DFT results

1. quartz (silicon dioxide) (space group P3221, #154), boron-lithium pair (B_Si–Li_i), charge +1, spin 1/2, about C1 symmetry, nucleus: Li with 4 O at 1.90 to 2.07 Å, part of the defect, 1.9 Å from the atom with the most spin: r2SCAN on HSE06 geometries ⁷Li isotropic hyperfine coupling constant -3.77 MHz, dipolar HFCC A_dip of ⁷Li (A∥ = A_iso + 2A_dip) 3.04 MHz, e²qQ/h for ⁷Li 0.15 MHz, site spin magnetisation (Voronoi-cell integration) -0.001 electrons
2. MgO (space group Fm-3m), Li on Mg's site, charge +1, spin 1, about Cs symmetry, nucleus: Li with 6 O at 1.96 to 2.31 Å, part of the defect, 2.31 Å from the atom with the most spin: PBEsol on HSE06 geometries (remark: HSE06, which gave the structure, may spread the hole too far) ⁷Li isotropic hyperfine coupling constant -1.66 MHz, dipolar HFCC A_dip of ⁷Li (A∥ = A_iso + 2A_dip) 0.29 MHz, e²qQ/h for ⁷Li -0.05 MHz, site spin magnetisation (Voronoi-cell integration) 0.000 electrons